{"compound": "monoclinic HfO2", "space_group": "P21/c", "system": "S–Sn defect pair (S_O–Sn_Hf), charge 0, on the O site with 3 Hf at 2.04 to 2.14 Å, atom: Sn with 5 O at 2.01 to 2.20 Å and 1 S at 2.31 Å, part of the defect", "method": "r2SCAN ΔSCF", "remark": "such values missed their lab check, which had only other elements", "Sn 3d core-level binding energy shift relative to substitutional Sn on the Hf site in charge state 0 [eV]": -0.23, "initial-state Sn 3d binding-energy shift with respect to the Sn_Hf defect with charge 0 [eV]": -0.07, "core-hole screening contribution to the Sn 3d binding-energy shift with respect to substitutional Sn_Hf with charge 0 [eV]": -0.16}
{"compound": "bare anatase TiO2(101)", "system": "O atom (bonded to H and O; donating an H bond to O) of intact adsorbed H2O2, coverage 0.86 per nm²", "method": "HSE06 ΔSCF on r2SCAN+rVV10 geometries", "remark": "less sure, as electrons probably drifted into a level that the hole pulls down", "O 1s binding energy (referenced to the vacuum level of the adsorbate-free surface, calibrated to one measured line) [eV]": 539.24, "O 1s BE shift from the substrate signal [eV]": 3.60}
{"compound": "an extra Cl atom in amorphous Ta4N", "system": "in one cell, at the most stable site, with nearby atoms Ta 2.43, Ta 2.46, Ta 2.68, Ta 2.76, Ta 2.78 Å away, without zero-point energy", "method": "PBEsol on rescaled r2SCAN geometries", "remark": "not checked against measurements; a most stable site has a host atom moved to another place, and a lower one may have been missed; a learned potential made the glass", "absorption energy per atom at the most stable site relative to Cl2 gas [eV]": -0.59}
{"compound": "gaseous BBr3(PMe3)", "system": "name: tribromo(trimethylphosphine)boron", "method": "binary-encounter-Bethe (BEB) theory on G0W0 levels//ωB97X-D3(BJ)", "remark": "not checked against measurements", "total ionisation cross section σ_ion for 70 eV electrons [Å²]": 28.6, "total ionisation cross section σ_ion for 100 eV electrons [Å²]": 26.8, "total ionisation cross section σ_ion for 200 eV electrons [Å²]": 20.2, "total ionisation cross section σ_ion for 500 eV electrons [Å²]": 11.4, "total ionisation cross section σ_ion for 1000 eV electrons [Å²]": 6.77}
{"compound": "RuTi", "space_group": "Pm-3m", "system": "Ag migration by the vacancy mechanism, on Ti's site, paired with a vacancy of Ti", "method": "optB86b-vdW on r2SCAN geometries", "remark": "not checked against measurements; may not be converged with the cell's size", "vacancy–solute binding energy, positive for attraction [eV]": -0.44}
{"compound": "SiO2 (amorphous, OH surface density 4.1/nm²)", "system": "etch step (*O)SiF3 + HCl(g) + NH3(g) → *OH + NH3(g) + SiClF3(g) (HCl breaking the last Si-O back bond, with NH3 as the proton's relay; once the site has reacted with 2 HF), at the Si that starts bonded to F at 1.56, F at 1.57, F at 1.57 and O at 1.60 Å, whose 1.60 Å bond breaks, 1.45 nm² cell", "method": "RPBE//r2SCAN+rVV10", "remark": "not checked against measurements; a proton is already shared or passed in the adsorbed state; one patch of a glass that a learned potential made; one site of one small amorphous model; the surface is metastable, as it has a lower form", "ΔE_ads of the co-adsorbed reactant pair (negative if favorable) [eV]": -0.76}
{"compound": "amorphous mixed oxide of indium, gallium and zinc in the atomic proportions 5:1:3", "system": "In atom (bonded to 5 O at 2.04 to 2.26 Å), defect-free, quenched sample 5", "method": "DFT-r2SCAN", "remark": "such values missed their lab check, which had only other elements; a learned potential made the glass", "¹¹⁵In quadrupolar coupling constant C_Q [MHz]": 339, "EFG asymmetry parameter η": 0.85}
{"compound": "amorphous In-Ga-Zn oxide (In:Ga:Zn = 1:3:6)", "system": "Zn atom (bonded to 4 O; 3.81 Å from the defect) at interstitial H (charge -1; as H on metal; nearest metals Zn at 1.7 Å, Zn at 1.7 Å, Ga at 2.9 Å, Zn at 3.1 Å and Ga at 3.4 Å)", "method": "DFT-r2SCAN", "remark": "such values missed their lab check; a learned potential made the glass; usually not the lowest form at this charge", "nuclear quadrupole coupling constant C_Q of ⁶⁷Zn [MHz]": -18.6, "EFG asymmetry parameter η": 0.73}
{"compound": "amorphous In-Ga-Zn oxide (In:Ga:Zn = 2:3:1)", "system": "Ga atom (bonded to 4 O; 3.52 Å from the defect) at an O vacancy (charge 0; the missing O was bonded to 2 Ga and 1 Zn; nearest metals Ga at 0.9 Å, Ga at 2.0 Å, Zn at 2.2 Å, Zn at 2.9 Å and Ga at 3.2 Å)", "method": "DFT-r2SCAN", "remark": "not checked against measurements; a learned potential made the glass; includes a lasting rearrangement of the glass; with the core hole its sign may differ", "Ga 1s binding energy shift in the initial-state approximation, relative to the Ga mean in the pristine film [eV]": 0.38, "initial-state Ga 1s core-level shift (CLS) from the same atom's binding energy in the pristine structure [eV]": -0.15}
{"compound": "cubic BAs", "space_group": "F-43m", "system": "vacancy of B next to interstitial H, charge 0, C3v symmetry, local vibrational mode: the 2nd highest of 2, a bend or wag of H across its bond to As, 2-fold degenerate, in a phonon gap", "method": "DFT-r2SCAN", "fraction of the mode's kinetic energy localized on the defect's H atom": 0.70, "fraction of the mode's kinetic energy on a nearby B atom (largest contribution among 3 such atoms)": 0.07, "squared amplitude of the normalised mass-weighted eigenvector on a nearby B atom (2nd largest value among 3 such atoms)": 0.07, "modal KE fraction (nearby B, 3rd highest value of 3)": 0.07, "squared amplitude of the normalised mass-weighted eigenvector on one As atom at a distance of 1.50 Å from the defect H": 0.02}
{"compound": "Mg on Ga's site with added H near the interface of amorphous HfO2 on amorphous InGaZnO4", "system": "3.1 Å into the amorphous InGaZnO4 from interface 1", "method": "DFT-r2SCAN", "remark": "one site in one model; shallow levels aren't counted; its depth differs with its charge", "stable charge state at the VBM of amorphous InGaZnO4 [e]": 2, "stable charge state at the CBM of amorphous InGaZnO4 [e]": 0.00}
{"compound": "CO2 adsorbed on Rh(100)", "method": "rev-vdW-DF2", "change in zero-point vibrational energy (ZPVE) upon adsorption [eV]": -0.02, "sum of net atomic Bader charges over the adsorbate [e]": -0.77, "adsorption-induced work function change at a coverage of one adsorbate per 1.16 nm² [eV]": 0.30, "highest harmonic wavenumber of the adsorbate [1/cm]": 1382}